Computed values

r2SCAN+rVV10 predicts that the band of the bend of OH bonded to Si (mixed with the Si-O stretch of OH bonded to Si; motion of the slab's own bonds; the 3rd highest in wavenumber of 3 such; 2 modes per cell) at the reacting site before the step O-H* + SiMe3(NC4H8) → O-SiMe2(NC4H8)* + CH4 on amorphous SiO2 with 4.1 OH/nm² (simulation cell of 1.5 nm²) (remark: such values missed their lab check in r2SCAN+rVV10; one small patch, and a learned potential made the glass) has a harmonic vibrational frequency of the band's lowest mode of 846 cm-1, a harmonic wavenumber of the highest mode in the band of 878 cm-1, a harmonic IR band position for out-of-plane polarization of 853 cm-1 and a ν̃_harm for in-plane polarised light of 863 cm-1.